Computed values

formula  symmetry  functional  mixing energy relative to Ba2GeBi2 and Ba2SnBi2 in the C2/m structure [meV atom⁻¹]
Ba4SnGeBi4  Cm  GAM  2.083